Calculated properties

orthorhombic Sr₂GaSnBi in Pmmn, no. 59 / r²SCAN+rVV10 / field gradient Vzz (Sr): 1.49 ×10²¹ V/m² / field gradient's asymmetry (Sr): 0.66 / quadrupole coupling size (Sr): 11.0 MHz / highest NQR line (Sr): 1.77 MHz / field gradient Vzz (Ga): 10.6 ×10²¹ V/m² / field gradient's asymmetry (Ga): 0.35
orthorhombic Y₃NiZn₃ in Imm2, no. 44 / DFT (r2SCAN) / field gradient Vzz (Ni): 5.46 ×10²¹ V/m² / field gradient's asymmetry (Ni): 0.50 / quadrupole coupling size (Ni): 21.4 MHz / highest NQR line (Ni): 11.1 MHz
Ti2MnSi3 in P63/mmc / DFT (r2SCAN) / field gradient Vzz (Ti): -0.79 ×10²¹ V/m² / field gradient's asymmetry (Ti): 0.24 / quadrupole coupling size (Ti): 4.72 MHz / highest NQR line (Ti): 1.01 MHz / field gradient Vzz (Mn): -1.64 ×10²¹ V/m² / field gradient's asymmetry (Mn): 0.19
monoclinic AgInGe₂O₆ in C2/c, no. 15 / DFT (r2SCAN) / field gradient Vzz (Ag): 7.63 ×10²¹ V/m² / field gradient's asymmetry (Ag): 0.03 / field gradient Vzz (In): -18.9 ×10²¹ V/m² / field gradient's asymmetry (In): 0.12 / quadrupole coupling size (In): 352 MHz / highest NQR line (In): 58.6 MHz
SmCo4B in P6/mmm / DFT (r2SCAN) / field gradient Vzz (B): -0.43 ×10²¹ V/m² / field gradient's asymmetry (B): 0.51 / quadrupole coupling size (B): 0.426 MHz / highest NQR line (B): 0.222 MHz
triclinic C₁₅H₁₂AgN₃O₃S in P1̄, no. 2 / r²SCAN+rVV10 / field gradient Vzz (Ag): -16.4 ×10²¹ V/m² / field gradient's asymmetry (Ag): 0.18 / field gradient Vzz (S): -21.2 ×10²¹ V/m² / field gradient's asymmetry (S): 0.88 / quadrupole coupling size (S): 35.6 MHz / highest NQR line (S): 20.0 MHz
KCaCeBr6 in P-31c / r²SCAN+U / field gradient Vzz (K): 0.022 ×10²¹ V/m² / field gradient's asymmetry (K): 0.00 / quadrupole coupling size (K): 0.032 MHz / highest NQR line (K): 0.016 MHz / field gradient Vzz (Ca): 0.125 ×10²¹ V/m² / field gradient's asymmetry (Ca): 0.00
monoclinic Sr₃Mn₂VO₉ in P2/c, no. 13 / r²SCAN+U / field gradient Vzz (Mn): -2.14 ×10²¹ V/m² / field gradient's asymmetry (Mn): 0.38 / quadrupole coupling size (Mn): 17.1 MHz / highest NQR line (Mn): 4.99 MHz / field gradient Vzz (V): 1.03 ×10²¹ V/m² / field gradient's asymmetry (V): 0.68
orthorhombic Sc₅GaSb₃ in Pnma, no. 62 / DFT (r2SCAN) / field gradient Vzz (Ga): 7.03 ×10²¹ V/m² / field gradient's asymmetry (Ga): 0.14 / quadrupole coupling size (Ga): 29.1 MHz / highest NQR line (Ga): 14.6 MHz
Y2ScAg6 in C2/m / DFT (r2SCAN) / field gradient Vzz (Y): 1.25 ×10²¹ V/m² / field gradient's asymmetry (Y): 0.29 / field gradient Vzz (Sc): 1.02 ×10²¹ V/m² / field gradient's asymmetry (Sc): 0.43 / quadrupole coupling size (Sc): 5.44 MHz / highest NQR line (Sc): 1.14 MHz
hexagonal MnPtGe in P6̄m2, no. 187 / DFT (r2SCAN) / field gradient Vzz (Mn): -0.01 ×10²¹ V/m² / field gradient Vzz (Ge): 11.8 ×10²¹ V/m² / field gradient's asymmetry (Ge): 0.00 / quadrupole coupling size (Ge): 55.8 MHz / highest NQR line (Ge): 9.29 MHz
orthorhombic NaSn₂Cl₅ in Pnnm, no. 58 / r²SCAN+rVV10 / field gradient Vzz (Na): -0.25 ×10²¹ V/m² / field gradient's asymmetry (Na): 0.42 / quadrupole coupling size (Na): 0.638 MHz / highest NQR line (Na): 0.328 MHz